DFT results

PBEsol ΔSCF on r²SCAN+rVV10 geometries run on H_fcc/Ru(0001) at θ_H = 1, surface Ru atom (bonded to 3 H and 9 Ru, and to N of the adsorbate; 0.1 Å above the adsorbate-free surface's top heavy atom) beside intact adsorbed MeNH2, coverage = 0.99/nm2 (remark: its lab check passed, but had no case like this) finished: EB(Ru 3d5/2) (EF = 0, calibrated to one experimental line) = 279.97 eV, Ru 3d5/2 CLS relative to the substrate component = -0.02 eV